{"formula": "CrB-type CaSi", "case": "at 8 GPa", "xc": "PBEsol", "first-shell Ca bond distance (max.) [Å]": 3.746, "relative change in volume ΔV/V0 [%]": -10.61}